Relaxed structures from a DFT study of interstitial O near the interface of HfO2/SiO2 on Si(110)

They can include metastable forms and reference structures, such as a clean host or a free molecule. Learned potentials proposed many of the starting structures, and made any amorphous part.

A periodic cell (H4Hf34O131Si122, charge -1, net moment 1 μB), relaxed in r2SCAN:
291
Lattice="10.8885 0 0 0 11.549 0 -0.6497 0.8591 35.8661" pbc="T T T"
Si 2.41 5.868 0.177
Si 6.767 3.976 0.336
Si 8.027 6.014 0.27
Si 1.19 7.925 0.324
Si 6.718 7.991 0.261
Si 2.551 9.882 0.257
Si 7.917 10.05 0.341
Si 6.508 0.389 0.521
Si 8.11 2.065 0.512
Si 2.596 2.152 0.466
Si 1.114 3.957 0.538
Si 1.238 0.246 0.558
Si 3.933 5.977 2.085
Si 5.311 7.921 2.184
Si 3.894 9.816 2.228
Si 5.363 4.082 2.263
Si 9.34 5.99 2.269
Si 10.729 7.925 2.285
Si 9.335 9.864 2.272
Si 5.189 0.221 2.397
Si 10.769 0.183 2.446
Si 9.438 2.111 2.417
Si 3.94 2.196 2.373
Si 10.699 4.066 2.446
Si 2.592 5.988 4.116
Si 6.638 0.189 4.246
Si 6.659 4.078 4.223
Si 8.008 5.999 4.206
Si 1.19 7.894 4.216
Si 6.616 7.896 4.165
Si 2.567 9.798 4.199
Si 7.994 9.81 4.211
Si 1.247 0.192 4.303
Si 7.983 2.122 4.257
Si 2.544 2.162 4.262
Si 1.205 4.093 4.312
Si 5.265 0.183 6.149
Si 5.276 4.051 6.128
Si 3.906 5.969 6.101
Si 9.351 5.98 6.142
Si 5.27 7.877 6.095
Si 3.925 9.8 6.135
Si 9.353 9.802 6.147
Si 10.708 0.18 6.152
Si 3.926 2.127 6.158
Si 9.36 2.121 6.179
Si 10.709 4.056 6.22
Si 10.731 7.882 6.155
Si 7.974 5.957 8.045
Si 6.596 7.867 8.029
Si 1.206 11.714 8.027
Si 2.549 2.1 8.065
Si 7.984 2.097 8.101
Si 1.186 4.023 8.148
Si 6.622 4.026 8.06
Si 2.559 5.931 8.071
Si 1.205 7.871 8.082
Si 2.562 9.79 8.072
Si 7.962 9.779 8.061
Si 6.613 11.725 8.069
Si 9.388 5.949 9.921
Si 5.215 7.844 9.94
Si 10.673 11.678 9.865
Si 3.856 2.095 10.017
Si 9.381 2.07 10.012
Si 5.266 3.978 9.987
Si 3.889 5.892 10.039
Si -0.164 7.871 9.998
Si 3.887 9.785 10.04
Si 9.326 9.771 9.982
Si 5.235 11.712 9.973
Si 10.693 4.02 10.077
Si 1.1 11.672 11.749
Si 2.325 2.12 11.847
Si 6.806 3.945 11.788
Si 8.022 5.934 11.786
Si 6.652 7.827 11.777
Si 1.226 7.808 11.903
Si 7.992 9.771 11.935
Si 6.631 11.718 11.853
Si 8.088 1.992 11.974
Si 2.519 5.877 11.997
Si 2.506 9.787 11.989
Si 0.978 4.016 12.141
Si 5.334 4.029 13.524
Si 5.121 0.391 13.611
Si 3.784 2.284 13.598
Si 5.353 7.953 13.689
Si -0.145 11.657 13.699
Si 4.047 5.949 13.808
Si 9.449 9.713 13.828
Si 4.079 9.877 13.785
Si 8.944 5.619 13.891
Si 0.043 7.966 13.895
Si 9.2 1.79 14.104
Si 10.385 3.822 14.141
O 9.996 6.753 14.441
O 1.219 11.735 14.69
H 7.78 5.576 14.818
H 5.847 0.683 14.851
O 6.378 8.28 14.943
O 3.235 2.716 15.138
O 5.594 3.871 15.201
O 1.078 8.194 15.173
O 3.474 5.413 15.302
O 8.738 9.373 15.295
O 8.2 1.411 15.392
O 3.908 9.695 15.439
O 0.195 4.167 15.642
Si 4.07 3.964 15.837
Si 7.256 9.205 15.921
O 6.784 10.75 16.149
Si 1.279 11.606 16.284
Si 7.571 0.547 16.625
Si 0.988 8.77 16.668
O 0.419 10.29 16.686
Si 3.504 10.003 16.947
O 2.759 11.447 16.916
O 0.577 1.312 16.952
Si -0.17 4.494 17.166
O 9.367 5.388 17.324
O 7.176 8.466 17.347
O 2.46 8.811 17.342
O 4.033 3.87 17.435
O 6.511 1.401 17.538
O 8.764 11.64 17.637
O -0.003 7.989 17.652
O 1.028 5.248 17.97
O 10.373 3.197 18.081
O 4.588 10.029 18.159
Si 0.477 1.979 18.396
Si 8.634 5.766 18.689
O 7.04 5.888 18.658
O 1.93 2.359 19.03
Si 6.516 1.803 19.114
O 8.988 7.344 19.128
Hf 6.855 7.954 19.177
Si 10.495 7.999 19.204
O 7.302 3.176 19.34
Hf 3.656 3.725 19.348
Hf 9.145 11.134 19.475
O -0.086 1.006 19.605
Si 1.241 5.537 19.571
O 4.774 7.935 19.661
Si 4.248 9.52 19.68
O 5.011 2.059 19.771
O 2.829 5.577 19.802
O 10.393 9.439 19.945
O 7.722 9.633 19.887
O 7.275 0.624 19.983
O 0.583 6.977 19.98
O 9 5.011 20.08
O 2.75 9.842 20.144
O 0.58 4.372 20.477
O 5.024 4.807 20.506
Hf 7.003 4.572 20.715
O 5.242 10.118 20.807
O 6.708 6.745 21.017
Hf 1.627 1.485 21.066
O 3.007 2.977 21.151
Hf 4.506 6.665 21.417
O 9.065 11.301 21.522
Hf 6.938 10.787 21.614
O 3.189 12.053 21.8
Hf 10.104 4.69 21.914
Hf 4.604 2.123 21.981
O 3.098 7.984 22.018
O 0.738 11.216 21.984
O 6.401 3.081 22.058
O 9.557 7.45 22.08
Hf 2.501 10.02 22.146
Hf 10.009 9.442 22.218
O 8.079 5.042 22.527
O 7.823 9.228 22.609
O 5.674 12.03 22.63
O 9.461 2.896 22.677
O 1.027 2.176 22.824
O 3.413 5.595 22.793
Hf 7.747 7.142 22.809
O 0.955 8.795 22.943
O 0.532 5.565 22.991
O 5.616 7.422 23.106
Hf 10.154 0.892 23.217
Hf 1.795 6.995 23.449
O 3.766 2.91 23.732
Hf 7.596 2.93 23.737
O 3.792 10.04 23.768
O 8.242 0.988 23.865
O 9.815 10.506 23.884
O 5.988 4.706 24.444
Hf 4.022 4.85 24.531
Hf 4.887 8.512 24.623
O 6.298 10.144 24.619
Hf 4.982 11.697 24.575
Hf 1.916 2.312 24.74
O 6.065 1.896 24.79
O 8.348 6.748 24.751
O 3.34 7.143 24.834
O 0.196 1.164 25.005
O 3.139 0.787 25.256
O 2.085 4.296 25.269
O 0.695 6.825 25.361
Hf 8.291 10.553 25.39
O 7.971 3.54 25.639
Hf 7.161 5.467 26.009
O 5.876 7.104 26
O 9.728 9.236 25.997
Hf 9.809 7.356 26.12
O 8.881 12.046 26.47
O 3.9 5.433 26.647
O 4.522 9.258 26.603
O 5.283 11.826 26.635
Hf 6.457 2.364 26.733
Hf 1.757 5.693 26.803
O 1.606 2.065 26.883
Hf -0.099 12.085 27.041
O 7.381 9.843 27.054
O 4.409 2.584 27.177
O 8.587 6.158 27.331
Hf 3.265 0.812 27.41
O 6.24 4.296 27.398
O 1.746 10.856 27.374
Hf 4.471 7.358 27.462
O 0.15 4.684 27.564
O 2.457 7.566 27.608
Hf 5.749 10.223 27.922
O -0.114 7.43 27.984
Hf 1.126 9.059 28.263
Hf 4.406 4.195 28.417
O 6.815 1.677 28.52
O -0.429 1.773 28.476
O 2.466 4.569 28.473
O -0.504 10.467 28.459
Hf 1.042 3.057 28.703
O 5.377 8.516 28.938
Hf 9.778 5.688 28.98
O 4.909 6.074 29.027
O 4.306 11.455 29.013
O 2.638 1.845 29.26
O 8.022 11.308 29.625
O 8.26 4.636 29.725
Si 9.489 10.645 29.81
Si 7.309 1.178 29.962
O 0.199 4.357 30.128
O 1.731 8.986 30.076
O 4.691 3.308 30.304
O 9.17 9.173 30.291
Hf 4.108 1.155 30.597
O 8.35 2.203 30.622
O 9.754 6.759 30.643
Hf 5.361 7.224 30.641
O 6.036 0.926 30.916
O -0.501 11.482 30.853
Si 8.178 3.754 31.071
O 7.228 7.527 31.057
Si 8.787 7.912 31.204
O 3.991 8.411 31.358
Si 2.396 8.49 31.489
O 0.424 2.313 31.606
Si 0.06 3.901 31.7
Si 5.192 4.05 31.713
O 4.825 5.598 31.706
O 6.791 3.909 31.876
O 1.806 7.034 31.881
Si -0.234 0.898 32.108
O 9.397 4.092 32.106
O 3.288 11.769 32.107
O 1.115 4.658 32.655
O 9.019 8.375 32.735
O 1.997 9.502 32.671
O 4.424 3.094 32.799
O 9.278 1.127 32.917
Si 2.276 11.026 33.135
O 0.852 11.777 33.077
Si 1.294 6.203 33.166
O -0.181 6.637 33.628
Si 9.595 7.705 34.073
Si 4.361 3.063 34.439
Si 8.976 1.171 34.501
O 2.276 6.428 34.453
O 2.747 10.963 34.691
O 8.154 2.512 34.909
O 2.816 3.08 34.911
O 5.129 4.417 34.92
O 8.426 6.916 34.859
H 5.165 8.826 34.934
O 8.202 11.347 34.899
O 5.045 1.696 34.988
O -0.606 8.852 34.982
O -0.481 1.285 35.202
H -0.479 4.647 35.26

A periodic cell (H4Hf34O131Si122, charge -2), relaxed in r2SCAN:
291
Lattice="10.8885 0 0 0 11.549 0 -0.6497 0.8591 35.8661" pbc="T T T"
Si 2.365 5.798 0.189
Si 6.721 3.897 0.332
Si 7.982 5.934 0.265
Si 1.149 7.857 0.333
Si 6.664 7.903 0.261
Si 2.515 9.809 0.267
Si 7.857 9.964 0.326
Si 2.544 2.066 0.449
Si 6.454 0.305 0.513
Si 8.058 1.979 0.516
Si 1.07 3.879 0.524
Si 1.186 0.162 0.56
Si 3.889 5.901 2.086
Si 5.273 7.842 2.193
Si 3.856 9.737 2.231
Si 5.316 4.002 2.262
Si 9.3 5.917 2.253
Si 10.684 7.857 2.287
Si 9.283 9.791 2.255
Si 5.149 0.143 2.402
Si 9.393 2.037 2.413
Si 3.89 2.114 2.355
Si 10.658 3.991 2.436
Si 10.721 0.106 2.45
Si 2.555 5.938 4.116
Si 6.622 0.143 4.245
Si 6.632 4.022 4.212
Si 7.979 5.943 4.195
Si 1.159 7.848 4.202
Si 6.596 7.848 4.158
Si 2.54 9.741 4.205
Si 7.967 9.758 4.21
Si 1.222 0.137 4.292
Si 2.515 2.104 4.261
Si 7.962 2.072 4.268
Si 1.179 4.039 4.295
Si 3.933 2.111 6.13
Si 5.269 4.041 6.126
Si 3.904 5.965 6.088
Si 9.349 5.967 6.117
Si 5.27 7.871 6.105
Si 3.927 9.801 6.124
Si 9.349 9.791 6.135
Si 5.275 0.172 6.163
Si 10.713 0.163 6.159
Si 9.362 2.11 6.173
Si 10.716 4.043 6.222
Si 10.728 7.866 6.153
Si 1.24 0.202 8.012
Si 6.636 4.069 8.042
Si 7.988 5.988 8.027
Si 1.248 7.924 8.05
Si 6.608 7.901 8.038
Si 6.635 0.21 8.08
Si 2.593 2.121 8.054
Si 7.981 2.139 8.093
Si 1.251 4.049 8.113
Si 2.592 5.976 8.077
Si 2.609 9.831 8.083
Si 7.978 9.811 8.069
Si 10.677 0.245 9.825
Si 9.505 6.013 9.818
Si 3.921 2.172 9.999
Si 9.394 2.187 9.988
Si -0.108 4.091 10.036
Si 5.332 4.055 10.004
Si 3.952 5.97 10.034
Si 5.295 7.91 10
Si -0.099 7.966 9.964
Si 9.371 9.859 9.969
Si 5.286 11.778 10.018
Si 3.925 9.86 10.059
Si 1.086 0.312 11.703
Si 8.244 5.933 11.723
Si 6.891 7.785 11.731
Si 2.392 2.259 11.817
Si 6.891 4.047 11.798
Si 1.291 7.955 11.87
Si 8.06 9.835 11.946
Si 2.457 9.998 11.949
Si 6.681 11.796 11.918
Si 8.134 2.077 11.981
Si 2.593 6.02 11.999
Si 1.062 4.159 12.099
O 4.953 9.22 13.059
Si 5.411 4.223 13.532
Si 3.84 2.52 13.558
Si 5.197 0.689 13.698
Si 5.627 7.861 13.654
Si -0.11 11.758 13.684
Si 9.347 6.024 13.768
Si 4.088 6.097 13.836
Si -0.032 7.824 13.764
Si 9.531 9.727 13.821
Si 3.963 10.302 13.761
Si 9.262 1.947 14.102
Si 10.501 4.027 14.137
O 1.266 11.864 14.668
H 8.308 6.253 14.818
H 5.838 1.01 14.983
O 6.399 8.32 15.017
O 3.277 2.9 15.113
O 5.654 4.035 15.22
O 0.869 7.832 15.189
O 3.535 5.575 15.346
O 8.809 9.375 15.29
O 3.899 9.716 15.318
O 8.293 1.534 15.424
O 0.311 4.252 15.666
Si 4.124 4.113 15.845
Si 7.329 9.266 15.923
O 6.863 10.823 16.057
Si 1.278 11.55 16.234
O 0.455 10.171 16.435
Si 7.632 0.613 16.595
Si 0.961 8.638 16.567
Si 3.489 9.928 16.851
O 2.738 11.368 16.901
O 0.534 1.165 17.015
Si -0.086 4.52 17.189
O 2.468 8.698 17.169
O 4.067 3.959 17.445
O 9.448 5.41 17.358
O 7.251 8.571 17.375
O 6.55 1.425 17.525
O 8.785 11.649 17.636
O 0.014 8.017 17.699
O 10.444 3.191 18.044
O 1.1 5.261 18.021
O 4.565 9.937 18.071
Si 0.498 1.946 18.398
O 7.084 5.909 18.63
Si 8.675 5.776 18.704
O 1.958 2.324 19.014
Si 6.529 1.808 19.103
O 9.016 7.348 19.167
Hf 6.883 7.958 19.166
Si 10.52 8.014 19.242
O 7.326 3.173 19.348
Hf 3.68 3.711 19.344
Hf 9.144 11.148 19.482
O -0.093 1.032 19.641
Si 1.279 5.552 19.624
O 4.793 7.915 19.643
Si 4.249 9.495 19.62
O 5.021 2.059 19.746
O 2.864 5.592 19.874
O 7.756 9.626 19.904
O 7.285 0.623 19.968
O 0.606 6.988 20.021
O 10.414 9.457 19.973
O 9.017 5.003 20.091
O 2.754 9.812 20.1
O 0.602 4.37 20.494
O 5.046 4.791 20.489
Hf 7.016 4.563 20.724
O 5.254 10.133 20.715
O 6.714 6.731 21.011
Hf 1.629 1.488 21.069
O 3.013 2.972 21.152
Hf 4.487 6.642 21.387
O 9.054 11.306 21.535
Hf 6.931 10.771 21.592
O 3.187 12.036 21.779
Hf 10.107 4.671 21.923
Hf 4.595 2.116 22.014
O 3.086 7.972 21.994
O 0.737 11.212 21.987
O 6.397 3.076 22.063
O 9.549 7.456 22.092
Hf 2.496 10.008 22.11
Hf 10 9.443 22.225
O 8.086 5.034 22.535
O 7.807 9.226 22.617
O 5.688 12.005 22.612
O 9.456 2.881 22.678
O 1.025 2.17 22.835
O 3.403 5.592 22.791
Hf 7.733 7.138 22.806
O 0.954 8.795 22.934
O 0.523 5.562 22.999
O 5.604 7.42 23.093
Hf 10.151 0.885 23.221
Hf 1.79 6.996 23.441
O 3.74 2.922 23.747
Hf 7.59 2.915 23.742
O 3.784 10.027 23.739
O 8.243 0.985 23.89
O 9.811 10.5 23.894
O 5.967 4.701 24.442
Hf 4.001 4.853 24.535
Hf 4.882 8.506 24.612
O 6.282 10.133 24.622
Hf 4.962 11.689 24.555
O 6.041 1.89 24.771
Hf 1.904 2.307 24.751
O 8.327 6.731 24.75
O 3.327 7.145 24.827
O 0.181 1.158 25.014
O 3.122 0.775 25.259
O 2.06 4.292 25.278
O 0.68 6.817 25.358
Hf 8.274 10.54 25.387
O 7.947 3.526 25.644
Hf 7.136 5.454 26.007
O 5.855 7.094 25.997
O 9.705 9.213 25.994
Hf 9.79 7.334 26.115
O 8.867 12.022 26.477
O 4.503 9.252 26.599
O 5.268 11.823 26.629
Hf 6.42 2.349 26.726
O 3.871 5.43 26.651
Hf 1.726 5.683 26.812
O 1.589 2.049 26.892
Hf -0.115 12.066 27.044
O 7.362 9.827 27.052
O 4.377 2.574 27.176
O 8.564 6.141 27.329
Hf 3.247 0.794 27.412
O 6.209 4.284 27.392
O 1.724 10.838 27.378
Hf 4.449 7.352 27.457
O 0.124 4.659 27.564
O 2.437 7.558 27.605
Hf 5.729 10.211 27.918
O -0.127 7.397 27.976
Hf 1.099 9.037 28.263
Hf 4.38 4.184 28.419
O 6.796 1.673 28.513
O -0.449 1.75 28.48
O 2.44 4.554 28.48
O 10.356 10.438 28.458
Hf 1.021 3.036 28.711
O 5.354 8.505 28.938
Hf 9.748 5.66 28.979
O 4.883 6.063 29.022
O 4.288 11.442 29.012
O 2.612 1.822 29.27
O 7.995 11.294 29.609
O 8.226 4.616 29.728
Si 9.456 10.621 29.806
Si 7.284 1.163 29.954
O 0.164 4.329 30.129
O 1.692 8.95 30.075
O 4.667 3.287 30.296
O 9.119 9.154 30.292
Hf 4.081 1.134 30.61
O 8.324 2.184 30.621
O 9.725 6.744 30.628
Hf 5.328 7.198 30.643
O -0.529 11.451 30.847
O 6.011 0.906 30.907
Si 8.145 3.732 31.074
O 7.196 7.491 31.052
Si 8.753 7.886 31.204
O 3.952 8.382 31.352
Si 2.357 8.454 31.491
O 0.377 2.281 31.603
Si 0.025 3.87 31.702
Si 5.158 4.018 31.717
O 4.792 5.567 31.704
O 6.758 3.882 31.878
O 1.773 6.997 31.884
Si -0.27 0.862 32.111
O 9.364 4.073 32.107
O 3.267 11.725 32.109
O 1.092 4.619 32.647
O 8.986 8.333 32.735
O 1.956 9.471 32.664
O 4.387 3.038 32.78
O 9.237 1.069 32.913
Si 2.248 10.989 33.141
O 0.832 11.753 33.066
Si 1.259 6.163 33.17
O -0.227 6.583 33.608
Si 9.55 7.646 34.074
Si 4.315 2.987 34.43
Si 8.921 1.083 34.501
O 2.237 6.382 34.455
O 2.711 10.909 34.694
O 8.375 6.851 34.841
O 8.113 2.43 34.911
O 2.767 2.995 34.888
O 5.083 4.34 34.908
H 5.105 8.721 34.937
O 8.129 11.261 34.868
O 5 1.618 34.968
O 10.243 8.784 34.983
O -0.536 1.16 35.199
H -0.522 4.574 35.244

A periodic cell (H4Hf34O131Si122, charge -1, net moment 1 μB), relaxed in r2SCAN:
291
Lattice="10.8885 0 0 0 11.549 0 -0.6497 0.8591 35.8661" pbc="T T T"
Si 2.394 5.852 0.165
Si 6.697 7.967 0.246
Si 2.536 9.863 0.247
Si 6.745 3.955 0.327
Si 8.009 5.993 0.258
Si 1.171 7.908 0.308
Si 7.893 10.028 0.324
Si 1.218 0.224 0.549
Si 6.486 0.367 0.508
Si 8.088 2.043 0.501
Si 2.575 2.131 0.452
Si 1.096 3.939 0.518
Si 3.913 5.959 2.074
Si 5.293 7.903 2.173
Si 3.876 9.798 2.217
Si 5.343 4.065 2.256
Si 9.32 5.973 2.257
Si 10.709 7.91 2.263
Si 9.314 9.847 2.253
Si 5.17 0.204 2.386
Si 10.75 0.167 2.439
Si 9.42 2.095 2.402
Si 3.918 2.177 2.361
Si 10.682 4.051 2.425
Si 2.58 5.982 4.112
Si 6.626 0.184 4.231
Si 7.972 2.118 4.247
Si 6.643 4.069 4.217
Si 7.995 5.99 4.2
Si 1.174 7.885 4.187
Si 6.601 7.887 4.154
Si 2.551 9.79 4.19
Si 7.979 9.804 4.196
Si 1.231 0.183 4.297
Si 2.528 2.157 4.258
Si 1.19 4.088 4.291
Si 5.257 0.2 6.134
Si 5.271 4.066 6.131
Si 3.888 5.975 6.108
Si 9.342 5.983 6.136
Si 5.265 7.881 6.093
Si 10.727 7.888 6.125
Si 3.922 9.807 6.117
Si 9.344 9.807 6.128
Si 10.707 0.191 6.157
Si 3.916 2.139 6.152
Si 9.352 2.131 6.17
Si 10.713 4.067 6.211
Si 6.61 0.209 8.049
Si 7.969 5.98 8.046
Si 1.229 7.887 8.022
Si 6.583 7.884 8.036
Si 7.943 9.811 8.037
Si 1.219 11.739 8.027
Si 2.56 2.132 8.079
Si 7.975 2.133 8.092
Si 1.204 4.057 8.131
Si 6.604 4.056 8.075
Si 2.595 5.959 8.12
Si 2.572 9.816 8.057
Si 9.404 5.988 9.91
Si 5.186 7.83 9.938
Si -0.174 7.93 9.89
Si 9.325 9.824 9.936
Si 10.697 11.723 9.874
Si 3.888 2.15 10.031
Si 9.391 2.108 9.99
Si 5.252 4.081 10.014
Si 3.916 9.818 10.015
Si 5.254 11.755 9.97
Si -0.176 4.055 10.054
Si 3.771 5.946 10.201
Si 6.672 7.854 11.738
Si 6.864 3.998 11.767
Si 8.083 5.99 11.812
Si 1.164 7.987 11.786
Si 1.122 11.744 11.773
Si 6.661 11.746 11.846
Si 2.363 2.175 11.873
Si 8.01 9.781 11.898
Si 2.521 9.866 11.946
Si 8.114 2.024 11.965
Si 0.966 4.025 12.131
Si 2.215 6.004 12.551
Si 5.438 4.04 13.533
Si 5.141 0.392 13.604
Si 3.854 2.33 13.611
Si 5.394 7.974 13.664
Si 9.512 9.549 13.739
Si 4.083 9.877 13.744
Si -0.147 11.591 13.712
Si 4.156 5.953 13.874
Si 9.204 5.975 13.865
Si 0.195 7.448 13.906
O 1.339 6.25 14.035
Si 9.225 1.834 14.108
Si 10.377 3.94 14.157
O 1.176 11.625 14.749
H 5.852 0.611 14.869
H 8.142 6.153 14.896
O 6.373 8.328 14.943
O 3.352 2.774 15.162
O 5.76 3.813 15.192
O 0.646 8.331 15.24
O 8.804 9.254 15.217
O 8.223 1.451 15.395
O 3.757 5.462 15.44
O 3.858 9.687 15.386
O 0.167 4.14 15.689
Si 4.262 3.962 15.885
Si 7.333 9.182 15.9
O 6.92 10.738 16.135
Si 1.246 11.605 16.347
Si 7.622 0.572 16.628
Si 0.832 8.822 16.731
O 0.628 1.387 16.943
Si 3.447 9.947 16.898
O 0.345 10.366 16.892
O 2.74 11.411 16.931
Si -0.173 4.486 17.206
O 7.255 8.438 17.328
O 2.368 8.777 17.25
O 9.384 5.409 17.364
O 6.514 1.378 17.534
O 4.21 3.811 17.481
O -0.072 7.996 17.75
O 8.811 11.716 17.66
O 1.036 5.231 18.004
O 10.361 3.199 18.134
O 4.547 9.925 18.098
Si 0.492 1.995 18.412
Si 8.632 5.755 18.725
O 7.041 5.88 18.665
O 1.946 2.38 19.043
Si 6.52 1.793 19.107
O 8.967 7.319 19.227
Hf 6.859 7.95 19.157
O 7.286 3.176 19.333
Si 10.472 7.975 19.304
Hf 3.675 3.708 19.355
Hf 9.171 11.135 19.481
O -0.046 0.995 19.611
Si 1.25 5.513 19.605
Si 4.235 9.486 19.646
O 4.775 7.906 19.665
O 5.02 2.027 19.788
O 2.84 5.561 19.819
O 7.736 9.639 19.847
O 7.301 0.628 19.978
O 0.58 6.942 20.039
O 10.396 9.422 20.026
O 9.001 4.976 20.102
O 2.745 9.812 20.134
O 0.592 4.345 20.51
O 5.026 4.784 20.535
Hf 7.002 4.553 20.731
O 5.251 10.126 20.73
O 6.707 6.731 21.021
Hf 1.635 1.485 21.079
O 3.026 2.961 21.168
Hf 4.506 6.649 21.417
O 9.065 11.3 21.529
Hf 6.936 10.773 21.575
O 3.193 12.033 21.798
Hf 10.107 4.677 21.935
Hf 4.617 2.095 21.985
O 3.095 7.97 22.021
O 0.739 11.211 22.005
O 6.414 3.054 22.066
O 9.563 7.441 22.112
Hf 2.498 10.005 22.14
Hf 10.004 9.436 22.243
O 8.079 5.03 22.545
O 7.806 9.217 22.58
O 5.683 11.994 22.631
O 9.465 2.885 22.692
O 1.031 2.168 22.838
O 3.409 5.584 22.804
Hf 7.74 7.132 22.809
O 0.533 5.552 23.013
O 0.958 8.791 22.96
O 5.611 7.409 23.111
Hf 10.153 0.884 23.228
Hf 1.795 6.988 23.455
O 3.77 2.89 23.741
Hf 7.6 2.92 23.75
O 3.8 10.026 23.759
O 8.25 0.988 23.896
O 9.796 10.5 23.903
O 5.985 4.693 24.449
Hf 4.018 4.827 24.531
Hf 4.885 8.498 24.625
O 6.302 10.124 24.643
Hf 4.989 11.677 24.578
Hf 1.921 2.294 24.746
O 6.062 1.881 24.792
O 8.336 6.749 24.76
O 3.333 7.139 24.846
O 0.198 1.147 25.015
O 3.144 0.765 25.264
O 2.081 4.277 25.274
O 0.686 6.815 25.371
Hf 8.288 10.548 25.413
O 7.968 3.53 25.653
Hf 7.154 5.458 26.013
O 5.869 7.093 26.008
O 9.734 9.232 26.014
Hf 9.8 7.349 26.125
O 8.875 12.04 26.493
O 3.893 5.419 26.648
O 4.513 9.248 26.608
O 5.287 11.814 26.642
Hf 6.454 2.351 26.737
Hf 1.75 5.677 26.802
O 1.606 2.049 26.89
Hf -0.1 12.072 27.049
O 7.385 9.826 27.079
O 4.404 2.57 27.177
O 8.582 6.145 27.334
Hf 3.265 0.796 27.413
O 6.233 4.285 27.401
O 1.743 10.842 27.38
Hf 4.458 7.345 27.462
O 0.144 4.668 27.566
O 2.445 7.551 27.61
Hf 5.741 10.207 27.926
O -0.126 7.418 27.993
Hf 1.118 9.045 28.262
Hf 4.4 4.182 28.414
O 6.809 1.671 28.528
O -0.427 1.758 28.488
O 2.46 4.559 28.477
O -0.507 10.455 28.465
Hf 1.041 3.045 28.705
O 5.359 8.504 28.944
Hf 9.772 5.675 28.978
O 4.898 6.062 29.029
O 4.306 11.443 29.02
O 2.637 1.834 29.267
O 8.021 11.301 29.636
O 8.251 4.628 29.73
Si 9.485 10.633 29.814
Si 7.305 1.17 29.968
O 0.192 4.342 30.13
O 1.728 8.977 30.074
O 4.69 3.296 30.301
O 9.165 9.161 30.293
Hf 4.106 1.144 30.599
O 8.346 2.195 30.629
O 9.747 6.744 30.646
Hf 5.349 7.212 30.64
O 6.033 0.917 30.925
O -0.498 11.463 30.858
O 7.218 7.511 31.046
Si 8.17 3.746 31.075
Si 8.776 7.897 31.197
O 3.984 8.401 31.369
Si 2.388 8.48 31.487
O 0.416 2.3 31.613
Si 0.051 3.888 31.7
Si 5.185 4.039 31.71
O 4.815 5.586 31.71
O 6.784 3.9 31.883
O 1.796 7.023 31.876
Si -0.239 0.884 32.109
O 9.39 4.082 32.112
O 3.28 11.756 32.109
O 1.108 4.645 32.654
O 8.995 8.355 32.732
O 1.981 9.491 32.668
O 4.41 3.078 32.79
O 9.267 1.108 32.911
Si 2.267 11.013 33.132
O 0.845 11.77 33.088
Si 1.284 6.191 33.157
O -0.191 6.624 33.622
Si 9.579 7.686 34.063
Si 4.341 3.042 34.427
O 2.267 6.415 34.446
Si 8.952 1.149 34.49
O 2.74 10.943 34.689
O 8.128 2.49 34.898
O 2.796 3.054 34.9
O 5.104 4.397 34.916
O 8.416 6.892 34.856
H 5.144 8.801 34.92
O 8.172 11.325 34.88
O 5.026 1.675 34.976
O -0.624 8.838 34.968
O -0.513 1.259 35.206
H -0.494 4.625 35.239
